Simulation summary

| crystal | symmetry | functional | average atomic basin volume of magnesium from Bader analysis [Å³] | average atomic basin volume of rhodium from Bader analysis [Å³] | average atomic basin volume of zinc from Bader analysis [Å³] |
|---|---|---|---|---|---|
| Mg$_{5}$Rh$_{6}$Zn | Immm, orthorhombic | r2SCAN | 5.1 | 22.8 | 11.6 |